Calculated properties

compound, case, functional, remark, result
monolayer MoS2 with 5.7 S per nm² replaced by F, "reaction S(surface) + 1/2 F2(g) → F(surface) + 1/2 S2(g), 1.40 nm² supercell", HSE06//r2SCAN+rVV10, "not checked against measurements; a rebuilt layer, which a real surface needn't reach", average reaction energy from zero to this coverage -0.29 eV
"initially bare Mo(110), after adsorbing 7.2 F per nm²", "reaction HF(g) → F(surface) + 1/2 H2(g), 0.84 nm² cell", rev-vdW-DF2//r2SCAN+rVV10, r2SCAN+rVV10 missed its lab check, average reaction energy from zero to this coverage -1.37 eV
"(111) surface of cubic bixbyite In2O3, initially clean, after substitution of 2 F for each of 10.1 O atoms per nm²", "reaction O(surface) + 2 HF(g) → 2 F(surface) + H2O(g), 1.78 nm² supercell", HSE06//r2SCAN+rVV10, "not checked against measurements; a rebuilt layer, which a real surface needn't reach", average reaction energy from zero to this coverage -1.20 eV; average reaction energy from 6.8 per nm² to this coverage -0.85 eV
"rearranged form of fluorinated monoclinic HfO2(-111), with F, after replacing 2.3 O per nm² by 2 F each", "reaction O(surface) + 2 HF(g) → 2 F(surface) + H2O(g), 1.31 nm² cell", RPBE//r2SCAN+rVV10, "not checked against measurements; a rebuilt layer, which a real surface needn't reach", average reaction energy from zero to this coverage -1.13 eV; average reaction energy from 1.5 per nm² to this coverage -0.96 eV
"initially bare Si(100), with buckled dimers (p(2×2)), after adsorbing 13.5 Cl per nm²", "reaction Cl(g) → Cl(surface), 1.18 nm² cell", HSE06//r2SCAN+rVV10, "r2SCAN+rVV10 missed its lab check on metals; a rebuilt layer, which a real surface needn't reach", average reaction energy from zero to this coverage -3.31 eV
"initially unpassivated, dimerized germanium (100) in the buckled p(2×2) structure, after adsorbing 6.3 fluorine atoms per nm²", "reaction 1/2 F2(g) → F(surface), 1.28 nm² supercell", rev-vdW-DF2//r2SCAN+rVV10, r2SCAN+rVV10 missed its lab check on metals, average reaction energy from zero to this coverage -3.44 eV; average reaction energy from 4.7 per nm² to this coverage -3.34 eV
"rearranged form of bare β-Ga2O3(010), after replacing 10.2 O per nm² by 2 F each", "reaction O(surface) + F2(g) → 2 F(surface) + 1/2 O2(g), 1.37 nm² cell", RPBE//r2SCAN+rVV10, "not checked against measurements; a rebuilt layer, which a real surface needn't reach", average reaction energy from zero to this coverage -4.13 eV
"Si0.5Ge0.5(100)-(2×1), one H on each dimer atom, with 1.6 H nm⁻² subsequently substituted by Br", "reaction H(surface) + HBr(g) → Br(surface) + H2(g), 1.23 nm² supercell", rev-vdW-DF2//r2SCAN+rVV10, r2SCAN+rVV10 missed its lab check on metals; one random arrangement of the alloy, average reaction energy from zero to this coverage -0.92 eV; average reaction energy from 0.8 per nm² to this coverage -0.93 eV
"initially bare CoSi2(111), ending in a Si-Co-Si trilayer, after adsorbing 16.4 F per nm²", "reaction F(g) → F(surface), 1.10 nm² cell", r2SCAN+rVV10, "not checked against measurements; a rebuilt layer, which a real surface needn't reach; r2SCAN+rVV10's magnetism here may be an artefact", average reaction energy from zero to this coverage -5.06 eV
"β-Si3N4(0001) with 6.0 OH and 6.0 NH per nm², after replacing 6.0 OH per nm² by Cl", "reaction OH(surface) + HCl(g) → Cl(surface) + H2O(g), 1.50 nm² cell", rev-vdW-DF2//r2SCAN+rVV10, not checked against measurements; the starting surface has a lower form, average reaction energy from zero to this coverage 0.23 eV; average reaction energy from 4.0 per nm² to this coverage 0.23 eV
"aluminum (110) surface, bare before adsorption, with 13.3 × 10¹⁴ N atoms/cm² adsorbed", "reaction N(g) → N(surface), 0.90 nm² supercell", RPBE//r2SCAN+rVV10, "r2SCAN+rVV10 missed its lab check; a rebuilt layer, which a real surface needn't reach", average reaction energy from zero to this coverage -6.68 eV
"initially bare InP(110), after adsorbing 12.2 Cl per nm²", "reaction Cl(g) → Cl(surface), 1.47 nm² cell", r2SCAN+rVV10, "this method missed its lab check on metals; a rebuilt layer, which a real surface needn't reach", average reaction energy from zero to this coverage -3.07 eV
"platinum (110) surface, bare before adsorption, with 18.4 × 10¹⁴ Cl atoms/cm² adsorbed", "reaction HCl(g) → Cl(surface) + 1/2 H2(g), 0.87 nm² supercell", RPBE//r2SCAN+rVV10, "r2SCAN+rVV10 missed its lab check; a rebuilt layer, which a real surface needn't reach; its electronic state is in doubt; r2SCAN+rVV10's magnetism here may be an artefact", average reaction energy from zero to this coverage 0.16 eV
initially clean a-Al2O3 after O → 2 F exchange at 0.9 O sites per nm², "reaction O(surface) + F2(g) → 2 F(surface) + 1/2 O2(g), 1.11 nm² supercell", rev-vdW-DF2//r2SCAN+rVV10, "not checked against measurements; a rebuilt layer, which a real surface needn't reach; one patch of a glass that a learned potential made; the slab may be too thin", average reaction energy from zero to this coverage -5.90 eV
"initially bare AlN(10-10), after adsorbing 1.1 HF per nm²", "reaction HF(g) → HF(surface, split or whole), 0.93 nm² cell", RPBE//r2SCAN+rVV10, not checked against measurements, average reaction energy from zero to this coverage -3.13 eV
"ruthenium (0001) surface, bare before adsorption, with 23.8 × 10¹⁴ F atoms/cm² adsorbed", "reaction HF(g) → F(surface) + 1/2 H2(g), 0.76 nm² supercell", rev-vdW-DF2//r2SCAN+rVV10, "r2SCAN+rVV10 missed its lab check; a rebuilt layer, which a real surface needn't reach", average reaction energy from zero to this coverage 0.26 eV
"rhodium (111) surface, bare before adsorption, with 5.4 × 10¹⁴ H atoms/cm² adsorbed", "reaction H(g) → H(surface), 0.75 nm² supercell", r2SCAN+rVV10, this method missed its lab check; its electronic state is in doubt; r2SCAN+rVV10's magnetism here may be an artefact, average reaction energy from zero to this coverage -2.96 eV
"copper (100) surface, bare before adsorption, with 1.0 × 10¹⁴ Cl atoms/cm² adsorbed", "reaction Cl(g) → Cl(surface), 1.01 nm² supercell", RPBE//r2SCAN+rVV10, r2SCAN+rVV10 missed its lab check, average reaction energy from zero to this coverage -2.93 eV
"SiO2(0001) (α-quartz, initially bare, Si-O-Si terminated) after O → 2 F substitution at 0.7 sites/nm²", "reaction O(surface) + 2 HF(g) → 2 F(surface) + H2O(g), 1.44 nm² supercell", r2SCAN+rVV10, not checked against measurements, average reaction energy from zero to this coverage -1.82 eV
"hydroxyl-terminated monoclinic ZrO2(-111) with 4.5 bridging OH/nm², loaded with 0.8 HF/nm²", "reaction HF(g) → HF(surface, split or whole), 1.33 nm² supercell", RPBE//r2SCAN+rVV10, "not checked against measurements; a rebuilt layer, which a real surface needn't reach", average reaction energy from zero to this coverage -1.36 eV
"Br-substituted rutile TiO2(110) (initially bare, 2.6 O/nm² replaced, 2 Br per O)", "reaction O(surface) + 2 HBr(g) → 2 Br(surface) + H2O(g), 1.15 nm² supercell", RPA@PBEsol//r2SCAN+rVV10, "not checked against measurements; a rebuilt layer, which a real surface needn't reach; sensitive to the slab's thickness", average reaction energy from zero to this coverage -0.93 eV
"tungsten (110) surface, bare before adsorption, with 21.2 × 10¹⁴ F atoms/cm² adsorbed", "reaction 1/2 F2(g) → F(surface), 0.85 nm² supercell", r2SCAN+rVV10, "this method missed its lab check; a rebuilt layer, which a real surface needn't reach", average reaction energy from zero to this coverage -3.89 eV; average reaction energy from 14.2 per nm² to this coverage -3.35 eV
"initially bare amorphous InGaZnO4, after adsorbing 3.4 H per nm²", "reaction 1/2 H2(g) → H(surface), 1.16 nm² cell", rev-vdW-DF2//r2SCAN+rVV10, "not checked against measurements; a rebuilt layer, which a real surface needn't reach; one patch of a glass that a learned potential made", average reaction energy from zero to this coverage -0.84 eV
"rearranged form of bare C54-TiSi2(001), after adsorbing 11.5 H per nm²", "reaction H(g) → H(surface), 1.57 nm² cell", r2SCAN+rVV10, "not checked against measurements; a rebuilt layer, which a real surface needn't reach", average reaction energy from zero to this coverage -2.52 eV